## Hf2Sn (I4/mmm)
PET-OMAD-S (machine-learned potential) results
lowest ω_opt(Γ) (< 0 if imaginary): 145.3 1/cm

## Lu2AuZn (Pm), in the unit cell of Y2AuZn
DFT (r2SCAN) results
theoretical bandgap: 0.00 eV

## AgCuF6 (R-3), +1.2% (11-20) biaxial strain
HISS results
magnetization M: 0.00 μ_B/atom

## rubidium hexafluorophosphate (C2/m)
RPA@r2SCAN results
remark: doubtful: it includes the strain energy of another functional's geometry
E_f: -2.90 eV atom⁻¹

## CaCo2Si2 (I4/mmm), on the lattice of CaAg2Si2
HSEsol results
magnetization M: 0.31 μ_B/atom

## ScTaAu8 (P4/m)
hybrid DFT (HSE06) results
volume per atom: 17.4 Å3/atom

## BeHgZnS3 (Imm2), +1.5% (100) biaxial strain
r2SCAN+D4 results
remark: without LO-TO splitting
ω_max(Γ): 540 1/cm

## SrGeF6 (Fm-3m)
DFT (r2SCAN) results
remark: doubtful
hole eff. mass (directional harmonic avg.): 6.629 m_e